Computed values

compound & functional & remark & total energy with respect to the P63mc structure [meV/atom] \\
\hline
rock-salt silicon carbide & r²SCAN & doubtful: it includes the strain energy of another functional's geometry & 855.6 \\